amorphous InGaZnO4 (cooled at 270 K/ps), In atom (bonded to 6 O at 2.08 to 2.35 Å), defect-free, quenched sample 2
functional: LAK on r²SCAN geometries
remark: such values missed their lab check, which had only other elements; a learned potential made the glass
¹¹⁵In NMR quadrupolar coupling parameter C_Q: 115 MHz